formula & space group & system & functional & result \\
\hline
Cd4TeSe3 & Pmm2 & (100) surface, ending in Cd2Se2 over Cd2TeSe and, on the other side, ending in Cd2TeSe over Cd2Se2 & r²SCAN+rVV10 & mean surface energy γ 0.43 J/m²; average of the principal surface stresses (mean of both faces, tension positive) 0.3 N/m \\
Mn3Nb(PO4)4 & P1 & (101) surface, ending in 2 O over O and, on the other side, ending in O over O and O & r²SCAN+U & mean surface energy γ 0.60 J/m²; average of the principal surface stresses (mean of both faces, tension positive) -0.4 N/m \\
(11-1) Cu2SiTe3 surface & #9 & top layer 2 Cu, then Te and, on the other side, top layer 2 Te, then CuSi & r²SCAN+rVV10 & mean surface energy γ 0.59 J/m²; average of the principal surface stresses (mean of both faces, tension positive) 0.5 N/m \\
(101) ordered Ge0.5Si0.5S2 surface & #82 & top layer a half-occupied layer of S, then S and Ge and, on the other side, top layer a half-occupied layer of S, then S and Si & r²SCAN & mean surface energy γ 0.66 J/m²; offset of occupied surface levels above the VB edge 1.56 eV; onset of empty surface states below the bulk CB edge 0.33 eV; average of the principal surface stresses (mean of both faces, tension positive) -0.2 N/m \\
(10-11) alpha-calcium digermanide surface & - & top layer a half-occupied layer of Ca, then Ge & r²SCAN & mean surface energy γ 0.88 J/m²; average of the principal surface stresses (mean of both faces, tension positive) 0.5 N/m \\
zirconium ruthenium carbide ZrRu3C & #221 & (110) surface plane, top layer ZrRuC, then 2 Ru and, on the other side, top layer 2 Ru, then ZrRuC & r²SCAN & mean surface energy γ 2.91 J/m²; average of the principal surface stresses (mean of both faces, tension positive) 2.2 N/m \\
Sr2Au4GaSi3 & P-4m2 & (001) surface, ending in half a plane of Au over Sr and, on the other side, ending in half a plane of Au over GaSi & r²SCAN & mean surface energy γ 1.04 J/m²; average of the principal surface stresses (mean of both faces, tension positive) 1.4 N/m \\
titanium iron rhodium antimonide Ti2FeRhSb2 & #160 & (10-11) surface plane, top layer Sb, then Ti and Fe and, on the other side, top layer Rh, then Ti & r²SCAN & mean surface energy γ 1.81 J/m²; average of the principal surface stresses (mean of both faces, tension positive) 1.4 N/m \\